DFT results

formula  symmetry  case  functional  remark  result  expt.
MgCdZn2S4  I-42m  +2.25% biaxial strain in the (001) plane  DFT-HSE06  -  cell parameter a 5.701 Å; unit cell dimension c 10.96 Å; density ρ 3.691 g cm⁻³; mean NN distance 2.411 Å; smallest first-neighbour distance of sulfur 2.384 Å; longest S bond length in the first coordination shell 2.542 Å  -
niobium monoselenide (NbSe)  No. 63  at the lattice parameters of VSe  SCAN  -  DOS within ~0.4 eV of E_F 1.005 states/eV per atom  -
Ag3Cu3La2Sr  No. 189  uniaxially strained by +1.6% along [11-20], zero transverse strain  PET-MAD-S 1.6 (machine-learned potential)  -  strain energy per atom 1.684 meV atom⁻¹; axial stress under uniaxial loading (tensile positive) 1.507 GPa  -
As2SO2  No. 1  P1 atomic arrangement with 67% mixed pairs  G0W0+BSE  -  E_b^exc of the direct-exciton ground state 0.779 eV; excitation energy of the lowest-lying bright excitonic state 4.362 eV; refractive index at 589 nm including excitonic effects 2.144  -
AlCuRuZr  No. 216  -  r²SCAN+SOC  -  DOS within ~0.2 eV of E_F 0.552 states/eV per atom  -
PtPd2V3  No. 123  -  MACE-MPA-0 (machine-learned potential)  -  ΔH_f -0.3 eV atom⁻¹  -
Cr3Pb2As2O2  No. 119  (001)-plane biaxial strain: -1%  DFT-HSE06  doubtful  DOS within ~0.2 eV of E_F 0.270 states/eV per atom; spin polarization ratio near the Fermi energy 42.20 %; maximum local spin moment 3.668 μ_B; strain energy per atom 1.259 meV atom⁻¹; average in-plane normal stress (+ tensile, − compressive) -1.139 GPa  -
Ni3Pt2CoSi6  No. 99  -  MACE-MPA-0 (machine-learned potential)  -  bulk elastic modulus 193 GPa  -
CuNa2AsO4  No. 1  -  DFT-r2SCAN  -  density ρ 3.829 g cm⁻³; mean NN distance 1.887 Å; cell parameter a 4.922 Å; b-axis length 4.966 Å; unit cell dimension c 5.582 Å; d_avg (Na site to first-shell neighbours) 2.397 Å  -
HgCu2GeS2Te2  No. 42  -  DFT-PBEsol  -  ΔH_f -0.2 eV atom⁻¹  -
Ca3In2O6  I4/mmm  -  DFT-r2SCAN  -  orientationally averaged effective hole mass (harmonic average) 0.907 m0  -
WCu7  Fm-3m  -  PET-OMat-S (machine-learned potential)  -  minimum optical phonon frequency ω_min at the Γ point (imaginary modes negative) 69.98 cm⁻¹  -
Hg4Pb4Se2Te3S3  No. 6  -  DFT-HSE06  -  computed energy band gap 0.0 eV  -
GaInCdGeN4  No. 82  uniaxial [100] strain of -1%  DFT-PBEsol  -  orientationally averaged effective hole mass (harmonic average) 0.214 m0; strain energy per atom 0.547 meV atom⁻¹; axial stress under uniaxial loading (tensile positive) -1.259 GPa  -
WFe4  I4/m  -  PET-OMat-S (machine-learned potential)  -  ΔH_f 0.1 eV atom⁻¹  -
Ga6InP3Sb4  No. 160  -  N12  -  ΔH_f -0.1 eV atom⁻¹  -
eta-Sn4Au  No. 68  -  vdW-DF3-opt1  -  DOS within ~0.2 eV of E_F 0.449 states/eV per atom  -
Zr5Ge3  No. 193  -  SCAN  -  computed energy band gap 0.0 eV  band gap = 0 eV (metallic, no gap)
In2YKCl6  No. 146  R3 atomic arrangement with 60% mixed pairs  WC  doubtful: it includes the strain energy of another functional's geometry  energy relative to the R3 ordering with 100% unlike pairs 2.390 meV atom⁻¹  -
GeSiC  No. 46  pressurized to 9 GPa  DFT-r2SCAN  -  cell parameter a 2.567 Å; b-axis length 5.079 Å; unit cell dimension c 11.67 Å; density ρ 4.923 g cm⁻³; mean NN distance 1.836 Å  -
L21 GaMnCo2  -  -  DFT-PBEsol  -  net magnetization 1.0 Bohr magnetons per atom  saturation moment per atom = 1 μB (cubic Heusler)
PdK2Se2  No. 36  -  DFT-PBEsol  -  V/N 27 Å^3/atom  -
zirconium disulfide (ZrS2)  -  freestanding sheet  PET-OMat-S (machine-learned potential)  -  average two-dimensional elastic modulus E_2D 69.37 N/m  -
In7P6Sb  No. 160  -  PET-OMat-S (machine-learned potential)  -  ΔH_f -0.2 eV atom⁻¹  -